PET-OMAD-S (machine-learned potential) predicts that Mg(Sn)^× in Ir2 Mg3 Rh1 Sn3 [P-62m, No. 189] (27-atom cell, chemical potentials of the pure elements) has a ΔE_f of 0.35 eV. TM gives Ga1 Nb1 Pd1 [I4mm, No. 107] (remark: doubtful: it includes the strain energy of another functional's geometry) a formation energy per atom of -0.51 eV/atom. EV93 predicts that Co3 Fe2 Ni1 Pt2 [C2, No. 5] has a near-Fermi-level density of states (DOS, window half-width ≈ 0.4 eV) of 0.882 states/eV per atom, a degree of spin polarisation around E_F of -57.01 % and a largest local magnetic moment (spin contribution) of 2.893 μB. GGA-PBEsol predicts that As substituting for Te in Zn4S3Te [Amm2] (1 in 4) has a theoretical largest E_g near the Fermi energy of 0.451 eV and a theoretical gap between the highest occupied and lowest unoccupied levels of 0.000 eV. HSE gives a (101) film of CdO (about 10 Å thick, with Mg for the outermost Cd) a theoretical minimum direct energy gap of 2.288 eV. PET-OMat-S (machine-learned potential) predicts that Mg1 Se5 Zn4 [I-4, No. 82] has a lowest zone-centre optic mode frequency (negative when imaginary) of 72.39 cm-1. r²SCAN gives W(Sn) in kesterite copper zinc tin sulfide (on 1 of 4 sublattice sites) (remark: doubtful) a largest local magnetic moment (spin contribution) of 1.123 μB. HSE predicts that Fe(Al) (next to 4 Al and 8 Ni) in Al3 Ni5 [Cmmm, No. 65] (on 1 of 12 sublattice sites) (remark: doubtful: it includes the strain energy of another functional's geometry) has a substitution energy E_sub of 1.38 eV. r²SCAN gives FeIr3 [P4/mmm] a near-Fermi-level density of states (DOS, window half-width ≈ 0.4 eV) of 0.920 states/eV per atom and a largest local magnetic moment (spin contribution) of 3.211 μB. GGA-PBEsol predicts that Ga(Nb)^× in Al3 Ga3 Nb2 [P-4m2, No. 115] (32-site supercell) has a theoretical gap between the highest occupied and lowest unoccupied levels of 0.000 eV. BEEF-vdW gives Br3 Cl1 H8 La4 [Pm, No. 6] (remark: doubtful) an average electron effective mass of 4.75 mₑ. PET-OMat-S (machine-learned potential) gives Mn3 Ni2 [P4/mmm, No. 123] a formation energy per atom of -0.03 eV/atom. r²SCAN gives the (11-20) surface of BaHfP2 [R-3m] (7.8 Å film) a surface energy per unit area of 0.80 J/m^2. HISS predicts that Ag2 Si2 Yb1(100) [I4/mmm, No. 139] (6.2 Å slab) (remark: doubtful) has an E_vac − E_F of 4.13 eV. r²SCAN predicts that Vac(Ge)^× (site 1 of 10) in Ge5 Si2 [R3m, No. 160] (42-site supercell) has a mean outward displacement of first-shell atoms from the defect site of -0.350 Å and a maximum atomic displacement in the host lattice of 0.395 Å. SOGGA predicts that Ta(In) in chalcopyrite copper indium diselenide (on 1 of 8 sublattice sites) (remark: doubtful: the moment doesn't fit the electron count, so bands are partly filled on this k-mesh) has a total magnetic moment per cell of 1.778 μB and a largest local magnetic moment (spin contribution) of 0.977 μB. HSE predicts that NbPtGe [Pnma] has a near-Fermi-level density of states (DOS, window half-width ≈ 0.4 eV) of 0.427 states/eV per atom. r²SCAN gives O(N) in Al1 B1 N1 P1 [Pmc21, No. 26] (on 1 of 8 sublattice sites) a lattice parameter along the a axis of 3.201 Å, a unit cell dimension b of 5.705 Å, a c lattice constant of 5.130 Å, an average nearest-neighbor distance at the 2-coordinate dopant site of 1.677 Å and a change in cell volume per atom of 1.207 %. GGA-PBEsol gives Ge2 Ti2 W1(100) [P4/mbm, No. 127] (13.2 Å slab) a near-Fermi-level density of states (DOS, window half-width ≈ 0.2 eV) of 0.642 states/eV per atom. SOGGA predicts that the (10-11) surface of Cu2SnP2 [P-3m1] (11.8 Å film) has an E_vac − E_F of 4.46 eV. rev-vdW-DF2 gives N(C) (site 5 of 7) in C7 Nb3 Ta2 V2 [R3m, No. 160] (4.76% N-doped) a near-Fermi-level density of states (DOS, window half-width ≈ 0.4 eV) of 0.436 states/eV per atom. HSE gives Au1 Bi1 Sr1(11-20) [P63mc, No. 186] (7.2 Å slab) a CBM depth below vacuum of 3.65 eV. DFT-LDA gives Al1 Ge2 Pd7 [I4/mmm, No. 139] a near-Fermi-level density of states (DOS, window half-width ≈ 0.2 eV) of 0.298 states/eV per atom. HISS predicts that Ge1 Si5(010) [P2/c, No. 13] (H-terminated 10.9 Å slab) has a theoretical minimum direct energy gap of 2.076 eV.